{"compound": "Ca1 Pt5", "space_group": "P6/mmm", "method": "r2SCAN + Boltzmann transport", "remark": "this method missed its lab check", "phonon-limited resistivity at 673 K (along a) [μΩ cm]": 48.9, "phonon-limited resistivity at 673 K (along c) [μΩ cm]": 33.2, "phonon-limited resistivity at 673 K (averaged over directions) [μΩ cm]": 42.2}
{"compound": "layered hexagonal (held flat) AlN with B on 16.7% of the cation sites, with the dopants filling adjacent basal planes in turn", "system": "stress-free, Al40B8N48 cell", "method": "r2SCAN+rVV10", "remark": "not checked against measurements", "lattice constant a [Å]": 3.184, "lattice constant c [Å]": 4.439}